Calculated properties

formula	space group	system	theory	remark	result
initially bare amorphous HfO2, after adsorbing 7.5 HCl per nm²	-	removal of one surface atom as HfCl4(g), 1.20 nm² cell	r2SCAN+rVV10	not checked against measurements; a rebuilt layer, which a real surface needn't reach; an upper bound; one patch of a glass that a learned potential made	energy cost of removal at the easiest site found, with any ligands abstracted from the surface 2.03 eV
a 6-atom Nb cluster on bare Ge(100), with buckled dimers (p(2×2))	-	lowest heaped or upright form	r2SCAN+rVV10	may include a change of the surface itself; an atom lies within the surface	closest Nb···Nb contact within the cluster 2.42 Å; nearest-neighbour distance to surface Ge 2.63 Å; Σq_Bader over the cluster atoms 3.27 e; net spin magnetisation of the cluster by Hirshfeld partitioning 1.8 μB; energy to detach the cluster from the support with its shape held frozen (positive if bound) 16.94 eV
β-Ga2O3	C2/m	Al on Ga's site next to Li on Ga's site, charge -1, spin 1/2, on the Ga site with 4 O at a mean 1.84 Å and the Ga site with 6 O at a mean 2.00 Å, about C1 symmetry, nucleus: O with 2 Ga at 2.01 Å and 1 Li at 2.05 Å, with the most spin	HSE06	-	¹⁷O isotropic hyperfine coupling constant -47.5 MHz; A_dip(¹⁷O) (A∥ = A_iso + 2A_dip) -134 MHz; nuclear quadrupole coupling constant of ¹⁷O -14.6 MHz; η_EFG 0.23; atomic spin population (Voronoi partitioning) 0.918 electrons; s contribution to the site's PAW-sphere spin magnetisation 0.013 electrons
interstitially incorporated Ti in amorphous AlN	-	q = +4, E_F = E_g/2 above the VBM, average of the lowest-energy sites of all cells	DD-PBE0 on r2SCAN geometries	not checked against measurements; a learned potential made the glass	solution energy relative to a free Ti atom -3.53 eV